Simulation summary

- GdTiGe [I4/mmm, no. 139]: r²SCAN Gd 5d contribution to N(EF) in states per eV per Gd atom 0.28, Gd 4f contribution to N(EF) in states per eV per Gd atom 0.005, Ti 3d contribution to N(EF) in states per eV per Ti atom 0.55, Ge 4s contribution to N(EF) in states per eV per Ge atom 0.002, Ge 4p contribution to N(EF) in states per eV per Ge atom 0.058
- C10H10O4 [P21/c, no. 14]: r²SCAN+rVV10 shifted to the HSE06 gap refractive index at 589 nm in a direction 14° from the a axis 1.61, refractive index along the b axis at 589 nm 1.68, refractive index at 589 nm at 26° to the c axis 1.77
- Rh5Zn6 [Immm, no. 71]: r²SCAN (remark: metallic, and in good metals electrons carry most of the heat) ratio of bulk modulus to shear modulus 2.66, longitudinal sound velocity vL 5.03 km/s, shear-wave speed cs 2.52 km/s, vm 2.82 km/s, Debye temperature 348 K, minimum lattice thermal conductivity 0.96 W/m-K
- Cs6Rb2Au2O [C2/m]: r²SCAN nearest-neighbour bond length d(Cs–O) 2.88 Å, nearest-neighbour bond length d(Cs–Au) 3.60 Å, nearest-neighbour bond length d(Cs–Rb) 4.92 Å